clean TiN(100) surface, full inhibitor layer of CF3C2H4SH (bound by CF3C2H4SH → C3H4SF3* + ½ H2), 1.78 nm² cell, 5.6 molecules per nm² / r2SCAN+rVV10 (remark: its electronic state is in doubt; the full layer is bonded otherwise than a lone molecule) / widest pinhole diameter upon removal of the most weakly adsorbed molecule: 1.2 Å / vdW surface coverage fraction: 1 / largest opening diameter: 0.0 Å / average adsorbate height above the surface (to the top atom of each molecule): 6.5 Å
amorphous Al2O3 surface bearing 7.2 OH groups per nm², full inhibitor layer of trimethoxy(phenyl)silane (bound by SiPh(OMe)3 + H* → SiC8H11O2* + CH4O), 1.11 nm² cell, 1.8 molecules per nm² / r2SCAN+rVV10 (remark: one patch of a glass that a learned potential made; sensitive to the site; the full layer is bonded otherwise than a lone molecule; the slab has a lower form) / widest pinhole diameter upon removal of the most weakly adsorbed molecule: 5.1 Å / vdW surface coverage fraction: 0.85 / largest opening diameter: 2.3 Å / average adsorbate height above the surface (to the top atom of each molecule): 4.2 Å
Rh (111), bare, full inhibitor layer of aniline (bound by aniline → C6H6N* + ½ H2), 0.99 nm² cell, 3.0 molecules per nm² / r2SCAN+rVV10 / widest pinhole diameter upon removal of the most weakly adsorbed molecule: 4.1 Å / vdW surface coverage fraction: 0.91 / largest opening diameter: 2.0 Å / average adsorbate height above the surface (to the top atom of each molecule): 3.9 Å